First-principles data

formula, symmetry, system, functional, result
La2SbS, C2/m, -, r2SCAN, density of states N(E) averaged over approximately E_F ± 0.4 eV 0.449 states/eV per atom; maximum phonon frequency at Γ (simulation cell) 188.9 cm^-1
Sc1 Zn2, #65, -, r2SCAN, density of states N(E) averaged over approximately E_F ± 0.4 eV 0.618 states/eV per atom; unscreened plasma energy averaged over polarisation directions 5.703 eV; orientationally averaged ρλ figure of merit 9.844 10⁻¹⁶ Ω m²; total energy with respect to the P6/mmm structure 0.10 meV atom⁻¹
Al3 Au5 Pd1 Zr3, #44, -, PBEsol, density of states N(E) averaged over approximately E_F ± 0.4 eV 0.320 states/eV per atom; maximum phonon frequency at Γ (simulation cell) 246.9 cm^-1
Co1 Ge2 Ir1 La2, #115, -, r²SCAN+rVV10, density of states N(E) averaged over approximately E_F ± 0.4 eV 0.579 states/eV per atom; spin polarisation near the Fermi level 14.42 %; highest spin moment of any atom 1.123 μ_B; excess enthalpy over a mechanical mixture of P4/nmm LaCoGe and P4/nmm LaIrGe 8.238 meV atom⁻¹
S5 Sn4 Te3, #156, -, optB88-vdW, density of states N(E) averaged over approximately E_F ± 0.4 eV 0.385 states/eV per atom
S1 Sn2 Te3, #164, on the lattice of Mo2STe3, LDA, density of states N(E) averaged over approximately E_F ± 0.4 eV 0.604 states/eV per atom
Pt3 Sc2 Zr1, #71, -, HSE06, density of states N(E) averaged over approximately E_F ± 0.4 eV 0.369 states/eV per atom
Al1 Ba2 Ge4 Ni3, #21, -, r2SCAN, density of states N(E) averaged over approximately E_F ± 0.4 eV 0.551 states/eV per atom; maximum phonon frequency at Γ (simulation cell) 315.1 cm^-1